zinc-blende cadmium(II) selenide (F4̄3m, cubic), Cl substitutional on Se, 1 in 16; PBEsol; energy of substitution: 0.27 eV
ordered Hf₀.₂₅Zr₀.₂₅Ti₀.₅Se₂ (Pmm2, orthorhombic), Nb substitutional on Ti (site 1 of 2), 1 in 4; revPBE (remark: doubtful: it includes the strain energy of another functional's geometry); energy of substitution: 1.39 eV
pyrargyrite (silver orthothioantimonite), Sn substitutional on Sb, 1 in 6; PBEsol (remark: doubtful: it includes the strain energy of another functional's geometry); energy of substitution: -0.09 eV
AgCuS (copper silver sulfide) (Cmcm, orthorhombic), Ni substitutional on Cu, 1 in 8; LDA (remark: doubtful: it includes the strain energy of another functional's geometry); energy of substitution: 0.09 eV